DFT results

With LDA, we obtain for Co2PdNi3 (space group P3m1) ((0001)-plane biaxial strain: -4.5%, cell clamped out of plane) a density of states within about 0.2 eV of the Fermi energy of 1.096 states/eV per atom, a spin polarisation near the Fermi level of -67.12 % and a maximum local spin moment of 1.615 μ_B.
Calculations on SnGeSi (space group P3m1) with r2SCAN yield a V/N of 25.7 A^3/atom.
Calculations on GeSi3 (space group P3m1) (-2% biaxial strain parallel to (10-10)) with GFN1-xTB (tight binding) yield a total energy per atom referenced to zero strain of 9.585 meV atom⁻¹ and an average in-plane stress (tensile positive) of -3.466 GPa.
With MACE-MPA-0 (machine-learned potential), we obtain for TiV (space group P-6m2) a V/N of 15.5 A^3/atom.
With LDA, we obtain for Ga4PAs3 (space group Cm) a direction-averaged hole mass mh (harmonic mean) of 0.109 m0.
With GW (G₀W₀@PBE), we obtain for SnSi5 (space group P3m1) a theoretical lowest direct bandgap of 0.893 eV.
With LDA, we obtain for Sn2Ga2Te5 (space group P-3m1) (constrained to the Ge2Ga2Te5 lattice) (remark: doubtful) a density of states within about 0.2 eV of the Fermi energy of 0.436 states/eV per atom.
With GFN1-xTB (tight binding), we obtain for wurtzite SiC (wurtzite input cell) a modulus of rigidity (Hill average) of 132.9 GPa, a polycrystalline Young's modulus (Hill) of 327.2 GPa, an elastic stiffness coefficient c11 of 396.5 GPa, an elastic stiffness coefficient c12 of 121.8 GPa and an elastic stiffness coefficient c13 of 80.00 GPa. Experimentally, SiC (phase not stated) has a shear modulus of 181 GPa (sublimed, 3.157 g/cm3). Experimentally, SiC (α, P63mc) has a Young's modulus of 480 GPa (ceramic, hot-pressed).